MgCo6P4 (P-6m2), fixed MgRh6P4 cell by DFT (r2SCAN) -> density of states within about 0.4 eV of the Fermi level 0.599 states/eV per atom, spin polarisation near the Fermi level -4.57 %, largest spin moment on one atom 0.936 μB
In3Ga2BN6 (P3m1), pressurized to 7.5 GPa by DFT (PBE) -> volume 12.4 Å³ per atom
AsNbO4 (Pmn21), uniaxial strain ∥ [001]: +2.4% by PBE+D3(BJ) -> lattice constant a 3.929 Å, lattice constant b 7.259 Å, lattice constant c 6.386 Å, density 4.227 g/cm³, mean distance to the nearest neighbour 1.855 Å, shortest distance from O to its first shell of neighbours 1.758 Å
PbSi7C8 (P3m1) by DFT (r2SCAN) (remark: without LO-TO splitting) -> top optical phonon 955 cm⁻¹
FeCoNi2 (Pmmm), -3% biaxial strain in the (001) plane by DFT (r2SCAN) -> density of states within about 0.2 eV of the Fermi level 0.628 states/eV per atom, mean Fermi velocity 3.870 10⁵ m/s, spin polarisation near the Fermi level -59.49 %, largest spin moment on one atom 2.866 μB
BiSbSe3 (Pmc21) by HSE06@PBE -> theoretical smallest direct gap 1.330 eV
Pt2Te3 (R-3m), uniaxial strain ∥ [0001]: +3.6% by DFT (r2SCAN) -> theoretical band gap 0.00 eV
Fe5Co2MnNi2 (P4/mmm), uniaxial strain ∥ [100]: -3% by CHGNet 0.3.0 (machine-learned potential) -> volume 11.3 Å³ per atom
HfSn3Se8 (Pm-3m) by DFT (r2SCAN) -> energy of formation -0.25 eV per atom
ordered MgS0.75Te0.25 (Cm) by DFT (PBEsol) -> mean electron mass 0.25 electron masses
Co4NiSi10 (Immm), -1.6% (001) biaxial strain by DFT-LDA -> density of states within about 0.4 eV of the Fermi level 0.289 states/eV per atom
Si2GeO6 (C222), -1% (010) biaxial strain by DFT (r2SCAN) -> mean electron mass 0.54 electron masses